Q: What does r²SCAN give for SrRh2GaSn (P4/nmm)?
A: The ρ is 7.76 g/cm³.